{"compound": "Hf2MnZn", "space_group": "P4/mmm", "method": "r²SCAN", "elastic constant (C11) [GPa]": 258, "elastic constant (C12) [GPa]": 82.7, "elastic constant (C13) [GPa]": 103, "elastic constant (C33) [GPa]": 194, "elastic constant (C44) [GPa]": 69.9, "elastic constant (C66) [GPa]": 72.0}
{"compound": "TbNi2B2", "space_group": "No. 15", "method": "r²SCAN", "bulk modulus [GPa]": 174}
{"compound": "Zn4NiSe5", "space_group": "No. 1", "method": "r²SCAN", "elastic constant (C11) [GPa]": 98.8, "elastic constant (C12) [GPa]": 48.7, "elastic constant (C13) [GPa]": 44.8, "elastic constant (C22) [GPa]": 102, "elastic constant (C23) [GPa]": 46.4, "elastic constant (C33) [GPa]": 99.1}
{"compound": "SrY2TiN4", "space_group": "No. 63", "method": "r²SCAN", "bulk over shear modulus": 1.84, "longitudinal sound speed [km/s]": 6.76, "transverse sound speed [km/s]": 3.79, "mean sound speed [km/s]": 4.22, "Debye temperature [K]": 506, "minimum lattice thermal conductivity [W/(m K)]": 1.3}
{"compound": "Ba3La2Cr2Ti3O15", "space_group": "No. 65", "method": "HSE06", "calculated band gap [eV]": 2.88}
{"compound": "Bi4Mn6O19", "space_group": "No. 197", "method": "r2SCAN+U", "states at Fermi level with spin-orbit coupling [per eV per atom]": 0.35}
{"compound": "AgBiZrS4", "space_group": "Imma", "method": "HSE06", "calculated band gap [eV]": 1.36}
{"compound": "Ca2Pt2Si", "space_group": "Fdd2", "method": "r²SCAN", "energy of formation [eV/atom]": -1.09}
{"compound": "La4CoPdI2", "space_group": "No. 10", "method": "r2SCAN+rVV10", "field gradient Vzz (Co) [×10²¹ V/m²]": 11.8, "field gradient's asymmetry (Co)": 0.06, "quadrupole coupling size (Co) [MHz]": 120, "highest NQR line (Co) [MHz]": 25.8}
{"compound": "Ag3ZrBr7", "space_group": "No. 8", "method": "r2SCAN+rVV10", "mean Bader basin volume (Ag) [Å³]": 23.1, "mean Bader basin volume (Zr) [Å³]": 12.8, "mean Bader basin volume (Br) [Å³]": 34.0}
{"compound": "Cs2FeTe2", "space_group": "Ibam", "method": "r2SCAN+rVV10", "mean Bader charge (Cs) [e]": 0.75, "mean Bader charge (Fe) [e]": 0.69, "mean Bader charge (Te) [e]": -1.10}
{"compound": "Pt3P2S8", "space_group": "No. 164", "method": "r2SCAN+rVV10 shifted to the HSE06 gap", "refractive index at long wavelengths": 2.50, "electronic permittivity": 6.27, "refractive index at 589 nm": 2.67, "birefringence at long wavelengths": 0.147, "birefringence at 589 nm": 0.146, "Abbe number": 11}